Calculated properties

Calculations on rhombohedral YK2RbI6 in R-3 with TPSSh yield a mixing energy relative to Rb3YI6 and K3YI6 in the R-3 structure of 1.268 meV/atom.